Calculated properties

t-HfO2:Lu (P42/nmc) with 6.25% Lu on the cation sublattice and 1.56% charge-compensating V_O on the O sublattice, epitaxially strained to the (111) plane of the polar phase at +2% biaxial strain, in its own lowest-energy orientation, single Hf30Lu2O63 SQS
functional: r2SCAN+rVV10
remark: the tetragonal cell is distorted, and is tetragonal only on average
effective coordination number of Lu: 7.3
average first-shell bond length of Lu: 2.288 angstrom
effective coordination number of Hf: 6.5
average first-shell bond length of Hf: 2.132 angstrom
effective coordination number of O: 3.4
average first-shell bond length of O: 2.141 angstrom